Computed values

a normally coordinated O atom near the a-Al2O3/bixbyite In2O3(001) interface (5.1 Å into the amorphous Al2O3 from interface 2, total charge +1, reaction: O-H → H on another O, sought towards the channel's middle) was studied in HISS + transition-state theory with a kT/h prefactor (remark: one path at one site in one model; not checked against measurements), where its log10 of the zero-point-corrected reverse rate per second (at 125 °C) equals 9.3 and its log10 of the zero-point-corrected reverse rate per second (at 400 °C) equals 11.0. Within r²SCAN + transition-state theory with a kT/h prefactor, Si_3≡Si• near SiO2 on Si0.75Ge0.25(001) strained to the Si lattice (0.8 Å into the Si0.75Ge0.25 from interface 2, total charge 0, reaction: Si• + NH3 → Si-NH2 + H) (remark: one path at one site in one model; the bonds that change differ from those named; the released atom ends up bonded, not free; the products have a lower arrangement; not checked against measurements) is found to have a log10 of the zero-point-corrected reverse rate per second (at 125 °C) of 4.4 and a log10 of the zero-point-corrected reverse rate per second (at 400 °C) of 8.1. an N dangling bond (backed by three Ga) near the interface of Si3N4 on the polar faces of GaN (0.8 Å into the GaN from interface 2, the N face, (000-1), of GaN against Si3N4, total charge 0, reaction: N-H + H′2 → N-H′ + HH′) was studied in r²SCAN + transition-state theory with a kT/h prefactor (remark: one path at one site in one model; an end point may not be fully relaxed; more than one step, with one saddle converged; not checked against measurements), where its log10 of the zero-point-corrected reverse rate per second (at 125 °C) equals 4.8 and its log10 of the zero-point-corrected reverse rate per second (at 400 °C) equals 8.4. Ge_2Si≡Ge• near SiO2 on relaxed Si0.25Ge0.75(001) (0.5 Å into the Si0.25Ge0.75 from interface 2, total charge 0, reaction: Ge-H → bare Ge + H in a nearby bond) was studied in HSE06 + transition-state theory with a kT/h prefactor (remark: one path at one site in one model; the products have a lower arrangement; this method missed its lab check), where its log10 of the zero-point-corrected reverse rate per second (at 125 °C) equals 4.2 and its log10 of the zero-point-corrected reverse rate per second (at 400 °C) equals 8.0. a Si DB (back bonds: 2 Ge, 1 O) near the HfO2/SiO2/Si0.75Ge0.25(001) interface (Si0.75Ge0.25 pseudomorphic to Si) (0.4 Å into the Si0.75Ge0.25 from interface 4, the lower (001) face of Si0.75Ge0.25 against SiO2, total charge -1, reaction: Si-H + H in a bond of the channel → bare Si + H2) was studied in r²SCAN + transition-state theory with a kT/h prefactor (remark: one path at one site in one model; the bonds that change differ from those named; an end point may not be fully relaxed; the products have a lower arrangement; the same calculation in HSE06 missed its lab check), where its log10 of the zero-point-corrected reverse rate per second (at 125 °C) equals 6.7 and its log10 of the zero-point-corrected reverse rate per second (at 400 °C) equals 9.4. a regular Si-O bond near the interface of SiO2 on Si(001) (0.7 Å into the amorphous SiO2 from interface 1, total charge 0, reaction: among the atoms of Si-O + H2O, a step that breaks O-H and forms Si-O and O-H) was studied in HISS + transition-state theory with a kT/h prefactor (remark: one path at one site in one model; a more direct path may be much lower; not checked against measurements), where its log10 of the zero-point-corrected reverse rate per second (at 125 °C) equals 9.7 and its log10 of the zero-point-corrected reverse rate per second (at 400 °C) equals 11.2. V_O near the SiO2/4H-SiC interface, polar (0001) and (000-1) faces (0.4 Å into the amorphous SiO2 from interface 2, the C face, (000-1), of 4H-SiC against SiO2, total charge +1, reaction: among the atoms of Si-H-C, a step that breaks C-H and forms C-Si and O-H) was studied in HSE06 + transition-state theory with a kT/h prefactor (remark: one path at one site in one model; a more direct path may be much lower; the products have a lower arrangement; not checked against measurements), where its log10 of the zero-point-corrected reverse rate per second (at 125 °C) equals 10.0 and its log10 of the zero-point-corrected reverse rate per second (at 400 °C) equals 11.4. regular O atom near the a-HfO2/a-In2O3 interface (6.5 Å into the amorphous In2O3 from interface 1, total charge +1, reaction: O-H → H on another O, sought towards the channel's middle) was studied in r²SCAN + transition-state theory with a kT/h prefactor (remark: one path at one site in one model; may include a change elsewhere in the stack; the products have a lower arrangement; not checked against measurements), where its log10 of the zero-point-corrected reverse rate per second (at 125 °C) equals 10.8 and its log10 of the zero-point-corrected reverse rate per second (at 400 °C) equals 11.9.